[r2SCAN molecular dynamics] pristine molybdenum (110) surface, one impact of a neutral 50 eV Ar atom, incident at 55° from the normal, on a line that passes 1.28 Å from Mo at the top and 1.59 Å from Mo at the top, slab at 0 K, depths below the host's highest atom, negative above it (remark: one trajectory, not a mean): E_kin of the slab at 0.8 fs = 0.00 eV, E_kin of the slab at 5 fs = 0.00 eV, E_kin of the slab at 9.2 fs = 0.00 eV, E_kin of the slab at 13.4 fs = 0.00 eV, E_kin of the slab at 17.6 fs = 0.00 eV, E_kin of the slab at 21.8 fs = 0.00 eV
[r2SCAN molecular dynamics] (2×1)-reconstructed silicon (100) surface with one bromine atom bonded to each dimer atom, one impact of a neutral 25 eV Xe atom, incident along the normal, on a line that passes 0.93 Å from Br 2.1 Å above the top and 0.70 Å from Si at the top, slab at 0 K, depths below the host's highest atom, negative above it (remark: one trajectory, not a mean): E_kin of the slab at 65 fs = 14.53 eV, E_kin of the slab at 85.4 fs = 15.12 eV, E_kin of the slab at 139.3 fs = 10.27 eV, E_kin of the slab at 223.3 fs = 8.04 eV, E_kin of the slab at 301.3 fs = 5.65 eV, E_kin of the slab at 367.3 fs = 5.66 eV
[r2SCAN molecular dynamics] pristine copper (111) surface, one impact of a neutral 25 eV Xe atom, incident along the normal, aimed at a point 0.1 Å from the highest Cu atom, on a line that passes 0.10 Å from Cu at the top and 1.36 Å from Cu 2.1 Å below the top, slab at 0 K, depths below the host's highest atom, negative above it (remark: one trajectory, not a mean): E_kin of the slab at 579.8 fs = 2.75 eV
[r2SCAN molecular dynamics] monoclinic-phase HfO2(-111) without adsorbates, one impact of a neutral 50 eV Ar atom, incident at 30° from the normal, on a line that passes 0.55 Å from Hf 1.2 Å below the top and 1.68 Å from O 0.6 Å below the top, slab at 0 K, depths below the host's highest atom, negative above it (remark: one trajectory, not a mean): E_kin of the slab at 102.5 fs = 10.47 eV, E_kin of the slab at 311 fs = 8.18 eV
[r2SCAN molecular dynamics] WSe2 in the monolayer limit, one impact of a neutral 25 eV H atom, incident along the normal, aimed at a point 0.1 Å from the highest W atom, on a line that passes 1.84 Å from Se at the top and 1.87 Å from Se at the top, slab at 0 K, depths below the host's highest atom, negative above it (remark: one trajectory, not a mean): E_kin of the slab at 5.4 fs = 0.12 eV, E_kin of the slab at 6.5 fs = 0.50 eV, E_kin of the slab at 7.4 fs = 0.54 eV, E_kin of the slab at 8.3 fs = 0.55 eV, E_kin of the slab at 10.2 fs = 0.54 eV, E_kin of the slab at 11.1 fs = 0.53 eV
[r2SCAN molecular dynamics] bare TiN(100) surface, one impact of a neutral 5 eV Cl atom, incident along the normal, aimed at a point 0.1 Å from the highest Ti atom, on a line that passes 0.10 Å from Ti 0.2 Å below the top and 0.10 Å from N 2.2 Å below the top, slab at 0 K, depths below the host's highest atom, negative above it (remark: the total energy wasn't well conserved; one trajectory, not a mean): E_kin of the slab at 1.3 fs = 0.00 eV, E_kin of the slab at 10.8 fs = 0.11 eV, E_kin of the slab at 20 fs = 0.25 eV, E_kin of the slab at 31.2 fs = 1.31 eV, E_kin of the slab at 39.2 fs = 4.82 eV, E_kin of the slab at 57 fs = 1.14 eV